Within PBEsol, the (110) surface of In2NAs (space group Pmc2_1) (13.5-Å-thick slab) is found to have an ionization potential of 5.00 eV.
Within LDA, Co3Ni2Cu2 (space group R3m) (remark: doubtful: it includes the strain energy of another functional's geometry) is found to have a formation energy of 0.07 eV per atom.
Within optB88-vdW, Rh2Pt7 (space group P-31m) is found to have a density of states within about 0.2 eV of the Fermi level of 1.891 states/eV per atom.
The (001) surface of La2Rh2Zn (space group C2/c) (7.7-Å-thick slab) was studied in r2SCAN+D3(BJ), where its density of states within about 0.2 eV of the Fermi level equals 0.513 states/eV per atom.
Within r2SCAN, Sb substituting for Se in Hg2SeTe (space group P-4m2) (1 in 8) is found to have a lattice constant a of 4.509 Å, a lattice constant c of 12.87 Å, a mean distance from the doped site to its 4 nearest neighbours of 2.717 Å and a change in volume per atom of 0.763 %.
ZnCd3Si4As8 (space group C2) was studied in MS1 (remark: doubtful: it includes the strain energy of another functional's geometry), where its formation energy equals -0.13 eV per atom.
The (10-10) surface of PdCu3 (space group P63/mmc) (9.0 Å film) was studied in MACE-MPA-0 (machine-learned potential), where its surface energy equals 1.35 J/m².
The (100) surface of LaPtGe3 (space group I4mm) (6.7-Å-thick slab) was studied in r2SCAN+SOC, where its work function equals 4.01 eV.
Ga substituting for Zn in Sc2TiZnN (space group P2/m) (1 in 6) was studied in HSE06, where its density of states within about 0.4 eV of the Fermi level equals 0.359 states/eV per atom.
Within MS-PBEl, a (110) film of Au4Si (about 8 Å thick, with Cd for the outermost Au) is found to have a work function of 3.60 eV.
Within PET-MAD-S 1.6 (machine-learned potential), Ba4PbAt4 (space group C2/m) is found to have a shear modulus (Hill average) of 6.20 GPa, a Young's modulus (Hill average) of 15.47 GPa, a Poisson's ratio (Hill average) of 0.248, a longitudinal speed of sound in a polycrystal of 1.818 km/s, a transverse speed of sound in a polycrystal of 1.053 km/s and an elastic Debye temperature of 92.81 K.
A neutral missing Mo atom (Va_Mo) in V2WMoTe8 (space group P3m1) (48-atom supercell) was studied in SCAN+rVV10, where its largest spin moment on one atom equals 1.294 μB.
Within optPBE-vdW, the (111) surface of Sc6Al2O (space group Fm-3m) (20.2-Å-thick slab) is found to have a work function of 3.96 eV.
V2CoNi2Si4 (space group I4mm) was studied in r2SCAN, where its bulk modulus equals 182 GPa.
Within HSE06, substitutional La on the vanadium site (La_V) (site 3 of 3) in pentavanadium octasulfide (space group C2/m) (1 of 10 replaced) is found to have a density of states within about 0.4 eV of the Fermi level of 0.016 states/eV per atom, a net spin moment of the cell of 16 μB and a largest spin moment on one atom of 1.935 μB.
Pt3B2 (space group R-3c) was studied in PBEsol, where its bulk modulus equals 267 GPa.
Within PBEsol+SOC, GdCoSi3 (space group I4mm) is found to have a density of states within about 0.2 eV of the Fermi level of 0.342 states/eV per atom, a largest spin moment on one atom of 6.692 μB and a largest orbital moment on one atom, in size of 0.056 μB.
Within r2SCANh, a neutral missing Na atom (V_Na) (site 1 of 2) in Na2PbCdCl6 (space group R3) (30-atom supercell) is found to have a computed widest gap near the Fermi level of 3.780 eV, a computed gap between filled and empty levels of 0.388 eV, a net spin moment of the cell of 1 μB and a largest spin moment on one atom of 0.172 μB.
The neutral Al self-interstitial (Al_i) in Zr3AlO (space group Cmcm) (30-atom cell, chemical potentials of the pure elements) was studied in PBEsol, where its formation energy equals 3.30 eV.
Within r2SCAN-L, Hf2Zr2NbS10 (space group P-3m1) is found to have a density of states within about 0.4 eV of the Fermi level of 0.203 states/eV per atom.
Within r2SCAN, substitutional Cu on the Ca site (Cu_Ca) in Li2CaMgCl6 (space group R3) (1 of 4 replaced) (remark: doubtful: the run may have ended in a false, metastable or unconverged electronic or spin state) is found to have a substitution energy of 6.76 eV.
Ti3MoN2 (space group C2/m) was studied in HSEsol, where its computed band gap equals 0.00 eV.
Within r2SCAN+D3(BJ)-ATM, substitutional O on the Cl site (O_Cl) in RbGeF2Cl (space group P2_1/m) (1 of 6 replaced) is found to have a net spin moment of the cell of 1 μB and a largest spin moment on one atom of 0.197 μB.
Within LDA, TiAlN (space group I-4m2) (remark: doubtful: the average over energy may be far from the value at the Fermi level itself, and can even change the other way) is found to have a density of states within about 0.4 eV of the Fermi level of 0.591 states/eV per atom.